Calculated properties

## SnCuEuGe24Si32P5 (space group P1, #1)
r²SCAN results
formation enthalpy: 0.0 eV/atom

## ScBe3N3 (space group P63/mmc, #194)
r²SCAN results
formation enthalpy: -1.4 eV/atom